| Compound | Case | Method | Remark | log10 of the surface-defect hopping diffusivity in cm²/s at 300 °C, transverse to [1-10] | log10 surface mass diffusivity δD [cm³/s], stoichiometric crystal, across [1-10], 100 °C | log10 surface mass diffusivity δD [cm³/s], stoichiometric crystal, across [1-10], 300 °C | log10 surface mass diffusivity δD [cm³/s], stoichiometric crystal, across [1-10], 400 °C |
|---|---|---|---|---|---|---|---|
| Al monovacancy on C2/m CuAl(110) with Al termination | ideal cut, lowest-energy termination, cell with β = 125° | RPBE + transition-state theory with r2SCAN vibrations | the same calculation in r2SCAN missed its lab check on pure metals' adatoms; a lower form of the defect may exist; this ideal face wouldn't be stable in equilibrium; the path runs obliquely to this direction | -7.1 | -21.3 | -17.0 | -15.8 |